DFT results

TmPt$_{3}$Ni$_{12}$ [P4/mmm] / DFT-PBE / a: 3.681 Å / c lattice constant: 14.77 Å
InGaS$_{2}$ [P-6m2] / PBE+D3(BJ) / V/N: 23.8 Å³/atom